Formula & Space group & Case & Theory & Remark & Result \\
\hline
rhombohedral ordered Mg$_{0.5}$Zn$_{0.5}$Se & R3m & - & WC & - & theoretical E$_g$ 1.50 eV \\
Ba3Sr3As4P2 & P-62m & - & DFT (r2SCAN) & - & enthalpy of formation -1.28 eV/atom \\
tetragonal Mg$_3$RhAg$_2$ & P4/mmm & - & MS-PBEl & - & enthalpy of formation -0.36 eV/atom \\
rhombohedral BaAg$_2$Zn & R$\bar{3}$m & - & rev-vdW-DF2 & - & density of states N(E) averaged over approximately E$_F$ ± 0.2 eV 0.497 states/eV per atom; mean Fermi speed 6.089 10⁵ m/s \\
Ge3P4 & P31c & - & DFT (r2SCAN) & - & enthalpy of formation 0.15 eV/atom \\
Sn5PbS2Se2Te2 & Amm2 & - & DFT (PBEsol) & doubtful: the cell and its end members may not have kept one structure & energy relative to the composition-weighted average of Pb$_3$SSeTe and Sn$_3$SSeTe in their I4mm forms -5.471 meV atom⁻¹ \\
monoclinic ordered Al$_{0.5}$In$_{0.5}$NbO$_4$ & P2 & - & HISS & - & bulk modulus K 222 GPa \\
trigonal NaScCdCl$_6$ & P3 & - & hybrid DFT (HSE06) & - & theoretical density 3.214 g cm⁻³; mean nearest-neighbour distance 2.652 Å; lattice parameter a 8.113 Å; c-axis lattice parameter 3.563 Å; average distance from the Cl site to the atoms in its nearest-neighbour shell 3.227 Å \\
TaNbN & P31m & - & hybrid DFT (HSE06) & - & density of states N(E) averaged over approximately E$_F$ ± 0.2 eV 0.279 states/eV per atom \\
tetragonal Ag$_2$Zn & I4/mmm & +2.4% biaxial strain in the (100) plane, other dimensions held & MACE-MPA-0 (machine-learned potential) & - & E$_{strain}$ 9.571 meV atom⁻¹; mean in-plane normal stress in the tension-positive convention 3.546 GPa \\
PtNi2Al3 & P4/mmm & - & vdW-DF & - & mean atomic volume 13.6 Å³/atom \\
tetragonal CuNi$_2$Si & P4/mmm & - & optB86b-vdW & - & enthalpy of formation -0.32 eV/atom \\
trigonal Mn$_6$N & P$\bar{3}$1m & - & hybrid DFT (HSE06) & - & density of states N(E) averaged over approximately E$_F$ ± 0.2 eV 0.623 states/eV per atom; polycrystalline shear modulus in the Voigt-Reuss-Hill approximation 144.2 GPa; VRH-averaged elastic modulus E 379.9 GPa; elastic modulus C$_{11}$ 522.3 GPa; elastic modulus C$_{12}$ 225.7 GPa; elastic modulus C$_{13}$ 278.6 GPa \\
Co4Si & I4/m & -1.5% uniaxial strain along [001] & AM05 & - & density of states N(E) averaged over approximately E$_F$ ± 0.2 eV 1.335 states/eV per atom; near-E$_F$ spin polarization -56.36 %; maximum site-projected spin moment 1.173 μ_B \\
rhombohedral sodium azide & - & - & hybrid DFT (HSE06) & - & theoretical smallest direct gap 5.897 eV \\
monoclinic CsRb$_2$InBr$_4$ & P2/m & - & DFT (r2SCAN) & - & minimum first-shell distance around Rb 3.403 Å; maximum first-shell bond length around rubidium 3.537 Å \\